Computed values

SrZrF₆ [Fm3̄m] was studied in r2SCAN (remark: doubtful), where its CBM effective mass equals 3.52 mₑ.